Calculated properties

monoclinic hafnium(IV) oxide, $\mathrm{F_{O}}$-$\mathrm{v_{O}}$ complex, at O sites with 3 Hf neighbors (average 2.08 Å) and 3 Hf neighbors (average 2.08 Å), spin moment 0 μB in the +3 charge state and 1 μB in the +2 charge state
functional: HISS
remark: the pair isn't bound at some charges; from an extrapolated curve; such barriers missed their lab check, and real ones can be far lower
classical activation energy for electron capture at charge +3, from the CC diagram: 0.26 eV